[DFT-HSE06] wurtzite GaN (P6₃mc), gallium-site antimony, charge +1, spin 1/2, about C3v symmetry, nucleus: N with 3 Ga at 1.96 Å and 1 Sb at 2.12 Å, with the most spin: ¹⁴N Fermi contact hyperfine constant = 88.7 MHz, ¹⁴N anisotropic hyperfine constant b (A∥ = a + 2b) = 10.4 MHz, ¹⁴N quadrupole coupling constant e²qQ/h = 0.75 MHz, EFG asymmetry (Vxx − Vyy)/Vzz = 0.00, Voronoi atomic spin population ρ = 0.207 electrons, l = 0 projected spin population in the atom's PAW sphere = 0.030 electrons
[DD-PBE0 on HSE06 geometries] beta-Si₃N₄, titanium interstitial, charge +2, spin 1, about S6 symmetry, nucleus: N with 3 Si at 1.77 to 1.78 Å and 1 Ti at 2.39 Å, 2.39 Å from the atom with the most spin, mean of 6 alike: ¹⁴N Fermi contact hyperfine constant = -0.67 MHz, ¹⁴N anisotropic hyperfine constant b (A∥ = a + 2b) = -0.15 MHz, ¹⁴N quadrupole coupling constant e²qQ/h = -1.43 MHz, Voronoi atomic spin population ρ = 0.011 electrons
[PBEsol on HSE06 geometries] Si2N2O (Cmc21), vacancy of O, charge +1, spin 1/2, about Cs symmetry, nucleus: N with 3 Si at 1.70 to 1.75 Å, 1.7 Å from the atom with the most spin, mean of 2 alike (remark: this charge is never the stable one): ¹⁴N Fermi contact hyperfine constant = 16.1 MHz, ¹⁴N anisotropic hyperfine constant b (A∥ = a + 2b) = 2.59 MHz, ¹⁴N quadrupole coupling constant e²qQ/h = -2.12 MHz, Voronoi atomic spin population ρ = 0.053 electrons
[PBEsol on HSE06 geometries] wurtzite AlN (P6₃mc), defect pair of a hydrogen interstitial and a nitrogen self-interstitial, charge -1, spin 1/2, about Cs symmetry, nucleus: N with 4 Al at 1.76 to 1.94 Å and 1 N at 2.00 Å, part of the defect and with the most spin (remark: this charge is never the stable one): ¹⁴N Fermi contact hyperfine constant = 24.5 MHz, ¹⁴N anisotropic hyperfine constant b (A∥ = a + 2b) = 28.6 MHz, ¹⁴N quadrupole coupling constant e²qQ/h = 2.97 MHz, Voronoi atomic spin population ρ = 0.514 electrons